r2SCAN meta-GGA run on tetragonal Li3Sn7Te10 (space group P4/mmm) finished: ρ = 5.92 g/cm³, decomposition energy (negative if stable) = 41 meV/atom, cohesive energy per atom = 2.93 eV atom⁻¹, total DOS at the Fermi energy = 0.40 per eV per atom
r2SCAN meta-GGA run on orthorhombic Cu6PdO8 (space group Immm) finished: rigidity modulus = 28 GPa, modulus of elasticity in tension = 78 GPa
r2SCAN meta-GGA run on rhombohedral LuYSc2O6 (space group R-3) finished: average volume per atom = 12.8 Å³/atom
a fit to the RPA's screening (on r2SCAN's bands) run on Li2Ba2AgAsTe2 (space group P63/mmc) finished: inverse screening length = 1.15 Å⁻¹
r2SCAN+rVV10 run on α-Hg (10-10) surface (space group R-3m) finished: specific surface energy = 0.52 J m-2
r2SCAN meta-GGA run on Fe4GeAs3Te4 (space group P1) finished: total magnetic moment per atom = 0.08 Bohr magnetons per atom
r2SCAN+rVV10 run on monoclinic RbScAl4CTeSe5 (space group Cm) finished: formation energy from the elements = -1.07 eV atom⁻¹
r2SCAN meta-GGA run on Heusler Ni2MnSn (space group Fm-3m) finished: rigidity modulus = 46 GPa, modulus of elasticity in tension = 126 GPa
DFT-LDA run on trigonal NiZr2Te2 (space group P-3m1) finished: total magnetic moment per atom = 0.00 Bohr magnetons per atom
a learned potential, on slabs that it relaxed and DFT didn't run on hexagonal BaO (space group P6_3/mmc) finished: average surface energy of the equilibrium crystal shape from slabs relaxed with a machine-learned potential rather than DFT = 0.52 J m-2, relative area of the predominant {hkl} family on the equilibrium crystal shape (ECS), from MLIP-optimized slabs without DFT reoptimization = 40 %, flatness of the Wulff polyhedron based on surface slabs relaxed only with a machine-learned force field = 1.16, Wulff shape elongation (MLIP-relaxed slabs, no DFT relaxation) = 1, Wulff shape sphericity (MLIP-relaxed slabs, no DFT relaxation) = 0.86
r2SCAN meta-GGA run on tetragonal SrLa2Pd3S4 (space group I-42d) finished: total magnetic moment per atom = 0.00 Bohr magnetons per atom
r2SCAN meta-GGA run on LaY2O4 (space group Cmcm), (130) surface finished: WF = 2.62 eV
G0W0 with the Bethe-Salpeter equation (from r2SCAN) run on monoclinic Zr3Sn7O20 (space group P2/m) finished: calculated Eg^opt (G0W0+BSE) = 3.53 eV, G0W0-BSE energy of the first direct exciton = 3.53 eV, calculated exciton binding energy Eb accounted for in the optical band gap = 0.25 eV
a learned potential, on slabs that it relaxed and DFT didn't run on Sr8B7O2N11S4 (space group C2) finished: average surface energy of the equilibrium crystal shape from slabs relaxed with a machine-learned potential rather than DFT = 0.72 J m-2, relative area of the predominant {hkl} family on the equilibrium crystal shape (ECS), from MLIP-optimized slabs without DFT reoptimization = 46 %, flatness of the Wulff polyhedron based on surface slabs relaxed only with a machine-learned force field = 1.35, Wulff shape elongation (MLIP-relaxed slabs, no DFT relaxation) = 1.49, Wulff shape sphericity (MLIP-relaxed slabs, no DFT relaxation) = 0.80
r2SCAN meta-GGA run on rhombohedral SrZrN2 (space group R-3m) finished: formation energy from the elements = -1.56 eV atom⁻¹
r2SCAN meta-GGA run on triclinic Lu14Si14O47 (space group P1) finished: ρ = 6.19 g/cm³, decomposition energy (negative if stable) = 37 meV/atom, cohesive energy per atom = 6.84 eV atom⁻¹